Computed values

[DFT (PBE)] Al2Ga3InN6 (Cm): me* = 0.18 mₑ
[PET-MAD-S 1.6 (machine-learned potential)] AgCuKI3 (Pmm2): volume = 33.6 Å³ per atom